Computed values

* Rh₄CdZnTe₂(001) surface [I4/mmm, #139]: r²SCAN work function 4.32 eV
* V9Mn8Fe2 [I4/mmm], (001) surface: r²SCAN work function 3.96 eV
* TaNb₄S₄(310) surface [I4/m, #87]: r²SCAN work function 3.80 eV
* PdGe₆₄(011̄2) surface [R3̄m, #166]: r²SCAN work function 4.71 eV
* Hf₁₅Ti₄C₁₆As₄(0001) surface [P3̄m1, #164]: r²SCAN+rVV10 work function 5.37 eV
* ThPtSi(110) surface [I4₁md, #109]: r²SCAN work function 3.66 eV
* MgCu2Si2 [I4/mmm], (114) surface: PBEsol work function 4.57 eV
* Ti₄NiAg₄(001) surface [I4/mmm, #139]: r²SCAN work function 4.50 eV